PET-OMat-S (machine-learned potential) predicts that Pt₂SnZrSe₈ [P1, no. 1] (remark: doubtful: it includes the strain energy of another functional's geometry) has a relative energy vs. P2/m ordering of -14.56 meV atom⁻¹.

DFT (r2SCAN) gives ScMgSi₆ [P4/mmm, no. 123] a V/N of 16 Å³ per atom.

PET-MAD-S 1.6 (machine-learned potential) gives Nb5Pb [Cmmm] (+1.2% shear strain between [001] and [100]) a strain energy per atom of 0.383 meV atom⁻¹ and a stress in shear of 0.576 GPa.

hybrid DFT (HSE06) gives InAuSr₂ [Amm2, no. 38] (remark: without LO-TO splitting) a top zone-centre optical mode of 134 cm⁻¹.

DFT (PBEsol) predicts that HgPb₃SSe₃ [Pm, no. 6] has a calculated band gap of 0.2 eV.

hybrid DFT (HSE06) predicts that Sr₃SiO [Imma, no. 74] (+1% biaxial strain in the (100) plane) has a unit-cell parameter a of 7.077 Å, a lattice constant b of 10.18 Å, a c of 7.218 Å, a ρ_calc of 3.920 g/cm³, a mean nearest-neighbour distance of 2.683 Å and a shortest Si–X distance (X in the first shell) of 3.183 Å.

Experimentally, unstrained CdTe (cubic, F-43m) has a band gap of 1.44 eV (direct). hybrid DFT (HSE06) gives cinnabar cadmium telluride [P3₁21, no. 152] (+4.5% shear strain between [11-20] and [1-100]) a calculated band gap of 1.0 eV.

DFT (r2SCAN) predicts that HgPbZn8Se6Te4 [C2] has a CBM effective mass of 0.19 m0.

In the lab, FeSn2 (tetragonal, I4/mcm) shows an ordered moment of 1.6 μB (for Fe, neutron diffraction). BLYP gives FeSn₂ (iron distannide) [Fddd, no. 70] an average DOS within approximately ±0.4 eV of the Fermi level of 0.699 states/eV per atom, a spin polarization near EF of -23.21 % and a maximum spin magnetic moment on a single atom of 2.053 μ_B.

RPA@r2SCAN gives VHf₂C₂N [Imm2, no. 44] an E_f of -1.1 eV per atom.

SevenNet-0 (machine-learned potential) predicts that Zn₇V [Fm-3m, no. 225] has a c44 of 18.29 GPa, a max. Γ phonon freq. (computed cell) of 206.8 cm⁻¹, a polycrystalline Poisson's ratio ν (Hill average) of 0.406, a polycrystalline P-wave velocity of 4.209 km s⁻¹, a transverse sound velocity vt of the polycrystalline aggregate of 1.671 km s⁻¹ and a Debye characteristic temperature from elastic data of 231.1 K.

DFT (r2SCAN) predicts that ordered LiLuPdSn₀.₅Si₀.₅ [R3m, no. 160] has a reciprocal of the direction-averaged inverse hole effective mass of 0.212 m0, a Voigt–Reuss–Hill shear modulus of 48.56 GPa, an E_VRH of 125.4 GPa, a c11 of 179.2 GPa and a c12 of 68.93 GPa.

AM05 gives Ni₂La₃C₆ [I4/mmm, no. 139] (remark: doubtful: it includes the strain energy of another functional's geometry) an E_f of 0.8 eV per atom.

DFT-LDA gives GaIn3P2Sb2 [Pm] (remark: doubtful: it includes the strain energy of another functional's geometry) an E_f of -0.1 eV per atom.

hybrid DFT (HSE06) predicts that 3R-copper indium oxide has a calculated band gap of 1.7 eV.

hybrid DFT (HSE06) predicts that HfO₂ (hafnium oxide) [Pa-3, no. 205] has a CBM effective mass of 0.65 m0.